Task: estimate the r²SCAN result for a (100)-oriented surface of Zn₂SnSe₄ (space group I-42m, No. 121).
Answer: surface energy γ 0.4 J m-2

Q: What does r²SCAN give for the (103) surface of YRh4Ge2 (space group Pnma)?
A: The surface energy γ is 1.8 J m-2.

Q: What does r2SCAN+rVV10 give for a (110)-oriented surface of chalcopyrite ZnGeSb₂?
A: The surface energy γ is 0.7 J m-2.

Q: What does r2SCAN+rVV10 give for a (21-30)-oriented surface of Ca₃SbN (space group P6₃/mmc, No. 194) (remark: may be polar)?
A: The surface energy γ is 1.2 J m-2.

Task: estimate the r²SCAN result for a (210)-oriented surface of Nb₆RhPd (space group Pm-3, No. 200).
Answer: surface energy γ 2.6 J m-2

Q: What does r2SCAN+rVV10 give for a (203)-oriented surface of monochlorogermane (GeH₃Cl) (space group Cmc2₁, No. 36)?
A: The surface energy γ is 0.2 J m-2.

Task: estimate the r²SCAN result for a (105)-oriented surface of YIr₂Si₂ (space group I4/mmm, No. 139).
Answer: surface energy γ 1.9 J m-2

Task: estimate the r2SCAN+rVV10 result for a (11-1)-oriented surface of Cu₂HgSiSe₃S (space group Cm, No. 8).
Answer: surface energy γ 0.6 J m-2

Q: What does r²SCAN give for a (10-10)-oriented surface of Fe₃Co₄Ge₂ (space group P-3m1, No. 164)?
A: The surface energy γ is 2.1 J m-2.

Task: estimate the r2SCAN+rVV10 result for a (112)-oriented surface of CaIn (space group I4/mmm, No. 139).
Answer: surface energy γ 0.9 J m-2

Q: What does r²SCAN give for the (001) surface of BaHg2Sn2 (space group P4/nmm)?
A: The surface energy γ is 0.5 J m-2.

Task: estimate the r²SCAN result for the (023) surface of Y4AsS2 (space group Cmcm).
Answer: surface energy γ 0.9 J m-2

Task: estimate the r²SCAN result for a (101)-oriented surface of Y₂Mo₃Ge₄ (space group Pnma, No. 62).
Answer: surface energy γ 1.5 J m-2

Q: What does r2SCAN+rVV10 give for a (001)-oriented surface of thorium oxide telluride (ThOTe) (space group P4/nmm, No. 129)?
A: The surface energy γ is 0.3 J m-2.

Q: What does r2SCAN+rVV10 give for a (010)-oriented surface of PbAl₂S₄ (space group Cccm, No. 66)?
A: The surface energy γ is 0.3 J m-2.

Task: estimate the r2SCAN+rVV10 result for a (100)-oriented surface of ZrW₄O₁₂ (space group P2₁/c, No. 14).
Answer: surface energy γ 1.1 J m-2

Task: estimate the r²SCAN result for a (10-13)-oriented surface of MnCoGe (space group P6₃mc, No. 186).
Answer: surface energy γ 1.4 J m-2

Q: What does r²SCAN give for a (10-12)-oriented surface of ZnTaO₃ (space group P-31m, No. 162)?
A: The surface energy γ is 0.7 J m-2.

Q: What does r²SCAN give for a (11-20)-oriented surface of strontium gallate (SrGa₂O₄) (space group P6₃, No. 173)?
A: The surface energy γ is 1.3 J m-2.

Task: estimate the r²SCAN result for a (20-21)-oriented surface of CaMn₂As₂ (space group P-3m1, No. 164).
Answer: surface energy γ 0.9 J m-2

Q: What does r²SCAN give for a (21-30)-oriented surface of ThFe₄Co (space group P-6m2, No. 187)?
A: The surface energy γ is 2.0 J m-2.

Task: estimate the r²SCAN result for a (111)-oriented surface of CsCl-type GdRh.
Answer: surface energy γ 1.4 J m-2

Task: estimate the r2SCAN+rVV10 result for a (10-11)-oriented surface of Pb₉(ClO₄)₂F₁₆ (space group R-3, No. 148).
Answer: surface energy γ 0.4 J m-2

Q: What does r2SCAN+rVV10 give for a (11-20)-oriented surface of HfTaFe₄ (space group P-3m1, No. 164)?
A: The surface energy γ is 3.1 J m-2.